elemental silicon-I, nearest-neighbor $\mathrm{S_{Si}}$–$\mathrm{Zn_{Si}}$ pair, charge +1, spin 1/2, about Cs symmetry, nucleus: Si with 3 Si at 2.32 to 2.36 Å and 1 Zn at 2.41 Å, with the most spin, mean of 2 alike | HSE06 hybrid DFT (remark: probably depends on the cell's size; the isotropic part lacks core polarization) | smallest-magnitude principal value of the ²⁹Si hyperfine tensor -32.5 MHz | median-magnitude eigenvalue of A(²⁹Si) -33.8 MHz | largest-magnitude principal component of A(²⁹Si) -97.7 MHz